{"formula": "In7IrVO8", "sg": "F-43m", "xc": "r²SCAN", "volume [Å³ per atom]": 15.5}
{"formula": "CaAgCu2F8", "sg": "I-4", "xc": "r2SCAN+U", "volume [Å³ per atom]": 12.8}
{"formula": "Sc3Pt", "sg": "Cmcm", "xc": "r²SCAN", "volume [Å³ per atom]": 21.8}
{"formula": "ScPuI6", "sg": "C2/m", "xc": "r2SCAN+rVV10", "volume [Å³ per atom]": 42.5}
{"formula": "CaMg4", "sg": "Immm", "xc": "r²SCAN", "volume [Å³ per atom]": 26.3}
{"formula": "BaBSe3", "sg": "C2/m", "xc": "r2SCAN+rVV10", "volume [Å³ per atom]": 28.7}
{"formula": "Ba2AgAl2", "sg": "C2/c", "xc": "r²SCAN", "volume [Å³ per atom]": 31.5}
{"formula": "ScRuIr2B", "sg": "P4/mmm", "xc": "r²SCAN", "volume [Å³ per atom]": 13.8}